First-principles data

hexagonal Fe₆ZnGe₆ (P6/mmm)
functional: r2SCAN meta-GGA
EFG tensor eigenvalue Vzz for Fe: -4.50 ×10²¹ V/m²
Fe quadrupolar asymmetry parameter ηQ: 0.07
EFG tensor eigenvalue Vzz for Zn: -2.61 ×10²¹ V/m²
Zn quadrupolar asymmetry parameter ηQ: 0.00
magnitude of the Zn quadrupole coupling constant: 7.69 MHz
Zn NQR frequency ν_NQR (highest line): 2.31 MHz

tetragonal NaCd₂AlS₄ (I4̄2m)
functional: r2SCAN + SOC
spin-orbit-induced spin splitting in the valence band: 0.00 meV
spin splitting of the conduction band: 0.00 meV